When CoFe3P4 (Pm, monoclinic) is calculated with PBEsol, the DOS within ~0.4 eV of EF is 0.528 states/eV per atom and the maximum local spin moment is 0.282 μB.
When B on the C site (next to 3 Ta and 3 Zr) in C2NTaZr2 (P3m1, trigonal) (1 in 8) is calculated with optB88-vdW, the DOS within ~0.4 eV of EF is 0.266 states/eV per atom.
When a neutral P-on-Pd antisite (site 2 of 2) in CaP2Pd2 (P2/m, monoclinic) (30-atom cell) is calculated with HSE06, the DOS within ~0.4 eV of EF is 0.254 states/eV per atom.
We ran PBEsol on Ag substituting for Rh in Y2RhSi2 (C2/m) (1 in 6) and found that its DOS within ~0.4 eV of EF is 0.635 states/eV per atom.
We ran r²SCAN+SOC on Se on the P site (next to 3 Nb and 3 Ti) in C2Nb3P2Ti (P3m1, trigonal) (1 in 8) and found that its DOS within ~0.4 eV of EF is 0.303 states/eV per atom.
We ran r2SCAN on Nb2Sb2TiZr3 (I4mm, tetragonal) and found that its DOS within ~0.4 eV of EF is 0.675 states/eV per atom, its Hill-averaged shear modulus GH is 62.36 GPa, its Young's modulus E in the Hill approximation is 160.6 GPa, its mixing energy relative to Ti2NbSb and Zr2NbSb in the P4/mmm structure is 23.93 meV atom⁻¹, its Poisson's ratio (Hill) is 0.287 and its longitudinal sound velocity vl (polycrystalline) is 5.234 km s⁻¹.
When H4Mg2Pd (I4/mmm, tetragonal) is calculated with SCAN, the DOS within ~0.4 eV of EF is 0.096 states/eV per atom.
When YNi4SnAl2 (C2/m) is calculated with BEEF-vdW, the DOS within ~0.4 eV of EF is 0.654 states/eV per atom.
We ran HISS on In2IrSr (Cmcm, orthorhombic) and found that its DOS within ~0.4 eV of EF is 0.390 states/eV per atom.
We ran PBEsol on In2Pd (I4/mcm, tetragonal) and found that its DOS within ~0.4 eV of EF is 0.393 states/eV per atom.
We ran HISS on A15 Nb3Si (Pm-3n, cubic) and found that its DOS within ~0.4 eV of EF is 0.884 states/eV per atom.
We ran rMS-RPBEl on a neutral Pt monovacancy in MgPtRh2 (P4/mmm, tetragonal) (32-atom cell) and found that its DOS within ~0.4 eV of EF is 0.880 states/eV per atom.
We ran HISS on CaS2Sc (R-3m, rhombohedral) and found that its DOS within ~0.4 eV of EF is 0.333 states/eV per atom.
We ran r2SCAN on TaNb2Co9 (R-3m) and found that its DOS within ~0.4 eV of EF is 0.878 states/eV per atom, its Hill-averaged shear modulus GH is 139.3 GPa, its Young's modulus E in the Hill approximation is 355.5 GPa, its stiffness matrix element C11 is 460.7 GPa, its stiffness matrix element C12 is 174.3 GPa and its stiffness matrix element C13 is 154.0 GPa.
We ran optB88-vdW on a neutral Nb-on-Mo antisite (next to 3 S and 3 Se) in Mo3Nb2S7Se3 (Cm, monoclinic) (45-atom cell) (remark: doubtful: the average over energy may be far from the value at the Fermi level itself, and can even change the other way) and found that its DOS within ~0.4 eV of EF is 0.373 states/eV per atom.
When Al12W (Im-3, cubic) is calculated with TM, the DOS within ~0.4 eV of EF is 0.334 states/eV per atom.
When a neutral Ga self-interstitial in Cu3Ga4IrSr2 (P-4m2, tetragonal) (30-atom cell) is calculated with HSE06, the DOS within ~0.4 eV of EF is 0.338 states/eV per atom.
We ran HSE12 on Zr on the Y site (14-fold site) in BiY5Zn2 (I4/mcm, tetragonal) (1 in 20) and found that its DOS within ~0.4 eV of EF is 0.544 states/eV per atom.
When F on the O site (site 2 of 6) in La3O12SrTi4 (Pmm2, orthorhombic) (1 in 24) is calculated with PBEsol, the DOS within ~0.4 eV of EF is 0.410 states/eV per atom.
We ran AM05 on CaGa6Ni2Pd2 (Amm2, orthorhombic) and found that its DOS within ~0.4 eV of EF is 0.379 states/eV per atom.
When half-Heusler RuSbZr is calculated with WC, the DOS within ~0.4 eV of EF is 1.110 states/eV per atom.
When a neutral Cu self-interstitial in Cu2Ga3La (P6/mmm, hexagonal) (36-atom cell) is calculated with r2SCAN, the DOS within ~0.4 eV of EF is 0.307 states/eV per atom.
When CoCu5Ni6Pt2 (Cm, monoclinic) is calculated with r2SCAN, the DOS within ~0.4 eV of EF is 0.902 states/eV per atom, the spin polarization near the Fermi level is -60.25 % and the maximum local spin moment is 2.046 μB.
When P on the Se site (site 1 of 7) in Pt4SSe7 (P3m1, trigonal) (1 in 21) is calculated with r²SCAN+rVV10+SOC, the DOS within ~0.4 eV of EF is 0.176 states/eV per atom.
We ran PBEsol on Pd2Se3 (R-3c) and found that its DOS within ~0.4 eV of EF is 0.501 states/eV per atom.
We ran GAM on a neutral Au-on-Cu antisite (13-fold site) in Au4Cu3 (I4/mmm, tetragonal) (35-atom cell) and found that its DOS within ~0.4 eV of EF is 0.282 states/eV per atom.
When Sc2Co3Ge (P63/mmc) is calculated with HSE06, the DOS within ~0.4 eV of EF is 0.456 states/eV per atom.
We ran MS-PBEl on Fe4PdPt3 (P4/mmm, tetragonal) and found that its DOS within ~0.4 eV of EF is 0.662 states/eV per atom, its spin polarization near the Fermi level is -50.43 % and its maximum local spin moment is 3.158 μB.
We ran HSE12s on a neutral Hf-on-Al antisite (site 2 of 4) in Sc3HfAl8 (Cm) (36-atom cell) and found that its DOS within ~0.4 eV of EF is 0.447 states/eV per atom.
We ran PBEsol on Sb on the Fe site in L10 FeNi (1 in 16) and found that its DOS within ~0.4 eV of EF is 0.797 states/eV per atom, its spin polarization near the Fermi level is -32.08 %, its net magnetic moment of the simulation cell (spin only) is 47.3 μB and its maximum local spin moment is 2.649 μB.
We ran r2SCAN on Zr substituting for Nb in NbVInC (P-3m1) (1 in 8) and found that its DOS within ~0.4 eV of EF is 0.544 states/eV per atom.
When a neutral Si monovacancy in As2NbSi2Ti (P4mm, tetragonal) (24-atom cell) is calculated with PBEsol, the DOS within ~0.4 eV of EF is 0.382 states/eV per atom.